Ru(0001) surface covered by a quarter monolayer of oxygen on hcp sites in a (2×2) pattern, reaction MoCl5 → MoCl4* + Cl* at a full inhibitor layer of (dimethylamino)trimethylsilane (bound by SiMe3(NMe2) → SiC3H9* + C2H6N*; 1.1 per nm²), less one molecule per cell,, simulation cell cross-section 1.76 nm² / optB88-vdW//r2SCAN+rVV10 (remark: not checked against measurements; other bonds change too) / reaction energy (from the separated reactants to the adsorbed products): -4.16 eV
F-terminated amorphous SiO2 (4.1 F nm⁻²), reaction Hf(NEtMe)4 → Hf(NEtMe)3* + NEtMe* (opening one of the surface's Si-O bonds; Hf(NEtMe)4 = tetrakis(ethylmethylamido)hafnium), simulation cell cross-section 1.45 nm² / r2SCAN+rVV10 (remark: one patch of a glass that a learned potential made; the slab has a lower form) / Hf-O distance at the transition state (a bond that the reaction forms): 2.14 Å / N-Si distance at the transition state (a bond that the reaction forms): 1.78 Å / Hf-N distance at the transition state (a bond that the reaction breaks): 2.42 Å / O-Si distance at the transition state (a bond that the reaction breaks): 2.26 Å / lower bound on the transition state's imaginary frequency: 64 cm-1